When the Gd-Ni-Pd-In compound GdNi₂Pd₂In (Imm2, No. 44) is calculated with AM05+U (remark: doubtful: it includes the strain energy of another functional's geometry), the energy of mixing ΔE_mix (reference states: GdNi₄In and GdPd₄In, both in space group F4̄3m) is 0.450 meV/atom.